Simulation summary

alpha-TiNBr was studied in derived from G0W0 with the Wannier-Mott model (from r2SCAN), where its computed abs(E<sub>g</sub>,opt − 2.1 eV) equals 0.64 eV. Within derived from G0W0 with the Bethe-Salpeter equation (from r2SCAN), Ba<sub>2</sub>LuVO<sub>6</sub> (space group Fm-3m) is found to have a computed abs(E<sub>g</sub>,opt − 2.1 eV) of 0.20 eV. Within derived from G0W0 with the Wannier-Mott model (from r2SCAN), LaNb<sub>2</sub>VO<sub>6</sub> (space group Amm2) is found to have a computed abs(E<sub>g</sub>,opt − 2.1 eV) of 0.62 eV. Within derived from G0W0 with the Wannier-Mott model (from r2SCAN), LuN (space group Fm-3m) is found to have a computed abs(E<sub>g</sub>,opt − 2.1 eV) of 1.32 eV.